{"formula": "Nb2O5–Bi2O3 glass (81 mol% Nb2O5, 19 mol% Bi2O3)", "xc": "r2SCAN+rVV10", "remark": "a learned potential made the glass", "mean coordination of the cations": 5.66, "mean bond length [Å]": 2.032, "formation energy [eV/atom]": -2.64}